Computed values

| crystal | symmetry | system | theory | remark | result |
|---|---|---|---|---|---|
| Ti3IrRh2 | P4/mmm | V substituting for Ti (next to 8 Rh and 4 Ti), 1 in 12 | v2-sregTM | doubtful | net spin magnetic moment per cell 1.688 μ_B |
| SrMg$_2$H$_6$ | P4/mmm | Mg-site Au, 1/8 substitution | rMGGAC | - | net spin magnetic moment per cell 1 μ_B; highest spin moment of any atom 0.285 μ_B |
| HfSnS$_4$ | P3m1 | Hf-site Nb (site 1 of 2), 1/6 substitution | vdW-DF2 | - | net spin magnetic moment per cell 0.980 μ_B; highest spin moment of any atom 0.617 μ_B |
| NbMnPt$_{14}$ | P4/mmm | Pt-site Al (site 1 of 5), 1/28 substitution | r²SCAN | doubtful | net spin magnetic moment per cell 9.451 μ_B |
| delafossite YCuO2 | R-3m | Si substituting for O, 3.12% Si | r2SCAN+rVV10 | - | net spin magnetic moment per cell 2 μ_B; highest spin moment of any atom 0.339 μ_B |
| chalcopyrite CuAlSe2 | I-42d | Ag substituting for Al, 1 in 8 | vdW-DF2 | doubtful: the moment doesn't fit the electron count, so bands are partly filled on this k-mesh | net spin magnetic moment per cell 0.532 μ_B; highest spin moment of any atom 0.029 μ_B |
| pyrite-type GeN$_2$ | - | Ge-site Rh, 1/16 substitution | GGA-PBEsol | doubtful: the moment doesn't fit the electron count, so bands are partly filled on this k-mesh | net spin magnetic moment per cell 0.601 μ_B; highest spin moment of any atom 0.176 μ_B |
| LaTaN$_2$O | Pbcm | neutral missing La atom, 40 atoms/cell | GGA-PBEsol | doubtful: the moment doesn't fit the electron count, so bands are partly filled on this k-mesh | net spin magnetic moment per cell 2.478 μ_B; highest spin moment of any atom 0.247 μ_B |
| ZnV2O6 | C2 | Mg substituting for V, 1 in 8 | PBEsol0 | - | net spin magnetic moment per cell 3 μ_B; highest spin moment of any atom 1.054 μ_B |
| ordered KTe$_{0.5}$Se$_{1.5}$ | P2$_1$/c | Se-site As (site 3 of 3), 1/12 substitution | r2SCAN+D3(BJ) | doubtful | net spin magnetic moment per cell 0.500 μ_B; highest spin moment of any atom 0.151 μ_B |
| CdAt2 | - | neutral Cd vacancy in a sheet, 36-atom cell | r²SCAN | - | net spin magnetic moment per cell 2 μ_B; highest spin moment of any atom 0.170 μ_B |
| wurtzite cadmium(II) telluride | P6$_3$mc | Cd-site Ta, 1/18 substitution | GGA-PBEsol | doubtful: the moment doesn't fit the electron count, so bands are partly filled on this k-mesh | net spin magnetic moment per cell 2.75 μ_B; highest spin moment of any atom 1.409 μ_B |